Simulation summary

formula, symmetry, system, theory, result
Al7As4P2Sb, #160, -, PBEsol, "elastic tensor component C33 141.9 GPa; elastic tensor component C44 33.89 GPa; Poisson's ratio νH in the Hill approximation 0.271; theoretical Vickers hardness (Hv, empirical model) 5.889 GPa; polycrystalline longitudinal sound velocity 5.979 km s⁻¹; speed of sound (shear waves, polycrystal) 3.351 km s⁻¹"
Ge2LaPtSn, #107, -, HSE06, "elastic tensor component C33 149.5 GPa; elastic tensor component C44 26.69 GPa; Poisson's ratio νH in the Hill approximation 0.348; polycrystalline longitudinal sound velocity 3.946 km s⁻¹; speed of sound (shear waves, polycrystal) 1.904 km s⁻¹; Debye temperature ΘD from the average sound velocity 227.3 K"
Ag2CuSiS4, I-4, -, PBEsol, "elastic tensor component C33 91.39 GPa; elastic tensor component C44 24.14 GPa; Poisson's ratio νH in the Hill approximation 0.392; polycrystalline longitudinal sound velocity 4.724 km s⁻¹; speed of sound (shear waves, polycrystal) 1.994 km s⁻¹; Debye temperature ΘD from the average sound velocity 249.4 K"
RhGe2, I4/mcm, -, HSE06, "elastic tensor component C33 275.5 GPa; elastic tensor component C44 31.24 GPa; Poisson's ratio νH in the Hill approximation 0.344; polycrystalline longitudinal sound velocity 5.151 km s⁻¹; speed of sound (shear waves, polycrystal) 2.512 km s⁻¹; Debye temperature ΘD from the average sound velocity 337.3 K"
ordered Ge0.5Sn0.5S1.5Te0.5, #156, -, rVV10, elastic tensor component C33 38.59 GPa; elastic tensor component C44 7.76 GPa; Poisson's ratio νH in the Hill approximation 0.359
C2SiTi2W, #186, -, PBEsol, "elastic tensor component C33 378.0 GPa; elastic tensor component C44 190.2 GPa; Poisson's ratio νH in the Hill approximation 0.245; polycrystalline longitudinal sound velocity 7.276 km s⁻¹; speed of sound (shear waves, polycrystal) 4.228 km s⁻¹; Debye temperature ΘD from the average sound velocity 616.3 K"
CaCu2PSi, #107, -, HSE06, "elastic tensor component C33 198.1 GPa; elastic tensor component C44 78.33 GPa; Poisson's ratio νH in the Hill approximation 0.209; polycrystalline longitudinal sound velocity 6.219 km s⁻¹; speed of sound (shear waves, polycrystal) 3.770 km s⁻¹; Debye temperature ΘD from the average sound velocity 492.8 K"
Cu2Al3 intermetallic, #164, -, PBEsol, "elastic tensor component C33 230.3 GPa; elastic tensor component C44 49.77 GPa; Poisson's ratio νH in the Hill approximation 0.306; polycrystalline longitudinal sound velocity 6.122 km s⁻¹; speed of sound (shear waves, polycrystal) 3.239 km s⁻¹; Debye temperature ΘD from the average sound velocity 441.8 K"
GePSrZn2, #107, -, PBEsol, "elastic tensor component C33 65.63 GPa; elastic tensor component C44 18.34 GPa; ħω_p (directional average) 4.127 eV; ab-plane unscreened plasma frequency 4.902 eV; Drude ħω_p (c-axis component) 1.745 eV; bulk resistivity × MFP, directional mean 25.36 10⁻¹⁶ Ω m²"
BLiO4Ti, #82, -, PBEsol, "elastic tensor component C33 110.8 GPa; elastic tensor component C44 41.88 GPa; Poisson's ratio νH in the Hill approximation 0.261; polycrystalline longitudinal sound velocity 6.567 km s⁻¹; speed of sound (shear waves, polycrystal) 3.737 km s⁻¹; Debye temperature ΘD from the average sound velocity 559.5 K"
WRu5Al4 intermetallic, #123, -, PBEsol, "elastic tensor component C33 353.5 GPa; elastic tensor component C44 135.6 GPa; Poisson's ratio νH in the Hill approximation 0.294; polycrystalline longitudinal sound velocity 6.250 km s⁻¹; speed of sound (shear waves, polycrystal) 3.374 km s⁻¹; Debye temperature ΘD from the average sound velocity 471.2 K"
barium scandium oxide (BaSc2O2), #139, -, HISS, "elastic tensor component C33 63.55 GPa; elastic tensor component C44 12.98 GPa; Poisson's ratio νH in the Hill approximation 0.247; polycrystalline longitudinal sound velocity 4.767 km s⁻¹; speed of sound (shear waves, polycrystal) 2.763 km s⁻¹; Debye temperature ΘD from the average sound velocity 314.6 K"
sodium thorium phosphide (Na2ThP2), #164, -, PBEsol, "elastic tensor component C33 60.79 GPa; elastic tensor component C44 30.22 GPa; Poisson's ratio νH in the Hill approximation 0.240; polycrystalline longitudinal sound velocity 4.411 km s⁻¹; speed of sound (shear waves, polycrystal) 2.581 km s⁻¹; Debye temperature ΘD from the average sound velocity 295.3 K"
ordered BaZnSi0.5Ge0.5, #187, -, HSE06, "elastic tensor component C33 70.66 GPa; elastic tensor component C44 31.40 GPa; Poisson's ratio νH in the Hill approximation 0.199; polycrystalline longitudinal sound velocity 4.211 km s⁻¹; speed of sound (shear waves, polycrystal) 2.583 km s⁻¹; Debye temperature ΘD from the average sound velocity 281.0 K"
SrMg2Cu2 intermetallic, #139, -, HSE06, "elastic tensor component C33 54.40 GPa; elastic tensor component C44 20.49 GPa; Poisson's ratio νH in the Hill approximation 0.390; polycrystalline longitudinal sound velocity 3.740 km s⁻¹; speed of sound (shear waves, polycrystal) 1.590 km s⁻¹; Debye temperature ΘD from the average sound velocity 188.5 K"
SrPdCd4 intermetallic, #187, -, PBEsol, "elastic tensor component C33 122.6 GPa; elastic tensor component C44 26.08 GPa; ħω_p (directional average) 5.873 eV; ab-plane unscreened plasma frequency 5.314 eV; Drude ħω_p (c-axis component) 6.856 eV; bulk resistivity × MFP, directional mean 12.05 10⁻¹⁶ Ω m²"
Ag2Ru5 intermetallic, #139, -, PBEsol, "elastic tensor component C33 310.3 GPa; elastic tensor component C44 110.8 GPa; Poisson's ratio νH in the Hill approximation 0.289; polycrystalline longitudinal sound velocity 5.658 km s⁻¹; speed of sound (shear waves, polycrystal) 3.081 km s⁻¹; Debye temperature ΘD from the average sound velocity 421.6 K"
lanthanum zirconium cobalt silicide (LaZrCo2Si2), #164, -, PBEsol, "elastic tensor component C33 185.1 GPa; elastic tensor component C44 56.50 GPa; Poisson's ratio νH in the Hill approximation 0.284; polycrystalline longitudinal sound velocity 5.603 km s⁻¹; speed of sound (shear waves, polycrystal) 3.076 km s⁻¹; Debye temperature ΘD from the average sound velocity 395.5 K"
Al4In2P5Sb, #156, -, PBEsol, "elastic tensor component C33 141.2 GPa; elastic tensor component C44 30.78 GPa; Poisson's ratio νH in the Hill approximation 0.286; theoretical Vickers hardness (Hv, empirical model) 5.432 GPa; polycrystalline longitudinal sound velocity 5.745 km s⁻¹; speed of sound (shear waves, polycrystal) 3.147 km s⁻¹"
MgCdZnO3, P3m1, -, PBEsol, "elastic tensor component C33 221.6 GPa; elastic tensor component C44 20.28 GPa; Poisson's ratio νH in the Hill approximation 0.389; polycrystalline longitudinal sound velocity 5.483 km s⁻¹; speed of sound (shear waves, polycrystal) 2.337 km s⁻¹; Debye temperature ΘD from the average sound velocity 332.6 K"
CdSiCl6, R-3, -, PBEsol, "elastic tensor component C33 73.00 GPa; elastic tensor component C44 19.60 GPa; Poisson's ratio νH in the Hill approximation 0.266; polycrystalline longitudinal sound velocity 4.036 km s⁻¹; speed of sound (shear waves, polycrystal) 2.279 km s⁻¹; Debye temperature ΘD from the average sound velocity 270.3 K"
AlS3Si, #162, -, PBEsol, "elastic tensor component C33 95.35 GPa; elastic tensor component C44 36.54 GPa; highest Gamma-point phonon wavenumber of the calculated cell 500.9 cm⁻¹; Poisson's ratio νH in the Hill approximation 0.237; polycrystalline longitudinal sound velocity 6.981 km s⁻¹; speed of sound (shear waves, polycrystal) 4.101 km s⁻¹"
C3Si2Sn3, #156, -, PBEsol, "elastic tensor component C33 243.2 GPa; elastic tensor component C44 40.53 GPa; Poisson's ratio νH in the Hill approximation 0.307; theoretical Vickers hardness (Hv, empirical model) 7.510 GPa; polycrystalline longitudinal sound velocity 5.627 km s⁻¹; speed of sound (shear waves, polycrystal) 2.972 km s⁻¹"
Mg2S4SeTeZn4, #143, -, PBEsol, elastic tensor component C33 101.0 GPa; elastic tensor component C44 20.31 GPa; highest Gamma-point phonon wavenumber of the calculated cell 344.8 cm⁻¹; ΔH_mix relative to Mg2Zn4S5Te (P3) and Mg2Zn4Se5Te (P3) -0.806 meV per atom; Poisson's ratio νH in the Hill approximation 0.332; polycrystalline longitudinal sound velocity 4.837 km s⁻¹
otavite (CdCO3), R-3c, at 1.5 GPa, r²SCAN, "elastic tensor component C33 111.1 GPa; elastic tensor component C44 39.21 GPa; Poisson's ratio νH in the Hill approximation 0.353; polycrystalline longitudinal sound velocity 5.714 km s⁻¹; speed of sound (shear waves, polycrystal) 2.720 km s⁻¹; Debye temperature ΘD from the average sound velocity 404.6 K"
RbAg2YCl6, R-3, -, PBEsol, "elastic tensor component C33 20.13 GPa; elastic tensor component C44 4.27 GPa; Poisson's ratio νH in the Hill approximation 0.342; polycrystalline longitudinal sound velocity 2.564 km s⁻¹; speed of sound (shear waves, polycrystal) 1.255 km s⁻¹; Debye temperature ΘD from the average sound velocity 134.6 K"
W2MoAl intermetallic, #131, -, PBEsol, "elastic tensor component C33 498.9 GPa; elastic tensor component C44 123.1 GPa; Poisson's ratio νH in the Hill approximation 0.265; polycrystalline longitudinal sound velocity 5.786 km s⁻¹; speed of sound (shear waves, polycrystal) 3.273 km s⁻¹; Debye temperature ΘD from the average sound velocity 438.5 K"
SrIn2H2, P-3m1, -, HSEsol, "elastic tensor component C33 51.05 GPa; elastic tensor component C44 30.49 GPa; Poisson's ratio νH in the Hill approximation 0.195; polycrystalline longitudinal sound velocity 3.868 km s⁻¹; speed of sound (shear waves, polycrystal) 2.382 km s⁻¹; Debye temperature ΘD from the average sound velocity 293.8 K"
SrPdZn3 intermetallic, #107, -, PBEsol, "elastic tensor component C33 82.66 GPa; elastic tensor component C44 26.90 GPa; ħω_p (directional average) 5.681 eV; ab-plane unscreened plasma frequency 6.151 eV; Drude ħω_p (c-axis component) 4.597 eV; bulk resistivity × MFP, directional mean 12.30 10⁻¹⁶ Ω m²"
Na2O6SeSi, #146, -, PBEsol, "elastic tensor component C33 136.0 GPa; elastic tensor component C44 35.05 GPa; Poisson's ratio νH in the Hill approximation 0.256; polycrystalline longitudinal sound velocity 6.838 km s⁻¹; speed of sound (shear waves, polycrystal) 3.918 km s⁻¹; Debye temperature ΘD from the average sound velocity 589.0 K"
francium lanthanum oxide (FrLaO2), #194, -, HSE06, "elastic tensor component C33 106.3 GPa; elastic tensor component C44 14.05 GPa; Poisson's ratio νH in the Hill approximation 0.313; polycrystalline longitudinal sound velocity 3.810 km s⁻¹; speed of sound (shear waves, polycrystal) 1.988 km s⁻¹; Debye temperature ΘD from the average sound velocity 237.3 K"
SrIr2In2 intermetallic, #139, -, BEEF-vdW, "elastic tensor component C33 145.2 GPa; elastic tensor component C44 29.16 GPa; Poisson's ratio νH in the Hill approximation 0.355; polycrystalline longitudinal sound velocity 3.556 km s⁻¹; speed of sound (shear waves, polycrystal) 1.687 km s⁻¹; Debye temperature ΘD from the average sound velocity 197.4 K"